Calculated properties

- monoclinic ZrO₂, substitutional Os on the Zr site (OsZr), charge -3, spin 1/2, about C1 symmetry, nucleus: Zr with 7 O at 2.05 to 2.36 Å, 3.65 Å from the atom with the most spin: DD-PBE0 on HSE06 geometries (remark: hardly checked against measurements for such a metal; this charge is never the stable one; the isotropic part lacks core polarization) ⁹¹Zr anisotropic hyperfine coupling constant b (A∥ = a + 2b) -0.70 MHz